Computed values

| compound | space group | system | method | remark | result | measured |
|---|---|---|---|---|---|---|
| V4SiC3(10-10) slab | No. 194 | - | DFT (r2SCAN) | - | E_surf 1.72 J/m2 | - |
| BaAu | Cmcm | (111) surface | DFT (r2SCAN) | - | E_surf 0.47 J/m2 | - |
| Al2O3 | No. 12 | - | hybrid DFT (HSE06) | - | theoretical band gap 6.16 eV | Al2O3 (α, R-3c): band gap = 8.8 eV (direct) |
| TlK2P7(110) slab | No. 9 | - | r2SCAN+rVV10 | may be polar | E_surf 0.35 J/m2 | - |
| NbTa2B2(100) slab | No. 65 | - | DFT (r2SCAN) | - | E_surf 3.24 J/m2 | - |
| pyrochlore Ta2Pb2O7 | - | - | r2SCANh | - | theoretical minimum direct energy gap 2.57 eV; theoretical SOC-corrected band gap 2.49 eV; D_calc 9.64 g/cm^3; decomposition energy (negative if stable) 76 meV atom⁻¹ | - |
| SrPb2O | I4/mmm | - | r2SCAN+rVV10 | - | formation energy -1.47 eV/atom | - |
| RhHoO3 | No. 11 | - | r2SCAN+U | - | formation energy -2.52 eV/atom | - |